Simulation summary

formula  symmetry  case  theory  result
orthorhombic I₄BrF₃  Imm2, #44  -  r²SCAN+D3(BJ)  cell volume per atom 31.0 Å³/atom
tetragonal Pt₃Ir₅  P4/mmm, #123  P = 7.5 GPa  r²SCAN+SOC  cell volume per atom 14.3 Å³/atom
orthorhombic ordered Ti₀.₅Zr₀.₅B  Amm2, #38  -  vdW-DF-cx  formation enthalpy -0.77 eV/atom
ZrNiAuAl  P-6m2  -  OFR2  density of states within about 0.2 eV of the Fermi energy 0.479 states/eV per atom